gamma-sodium aluminum dioxide was studied in the RPA on a second structure type (on r2SCAN's orbitals), where its relative energy of the α-NaFeO2-type form by the RPA equals 13 meV per atom and its absolute RPA energy difference from the α-NaFeO2-type form equals 13 meV per atom.